Simulation summary

At the HSE06 with spin-orbit coupling where it matters, at 300 K level, sulvanite Cu3NbS4 (space group P-43m) shows a HSE06 hole DOS mass of 1.25 m_0.

At the HSE06 with spin-orbit coupling where it matters, at 300 K level, stannite Cu2ZnSiTe4 (space group I-42m) shows a HSE06 hole DOS mass of 0.40 m_0.